First-principles data

formula  symmetry  system  functional  formation energy [eV per atom]
Pd2Te2SeS  P3m1  two-dimensional structure, 1 layer  r²SCAN+D3(BJ)  -0.21
Ca6Sc2N2BiSb3  C2  -  GAM  -0.67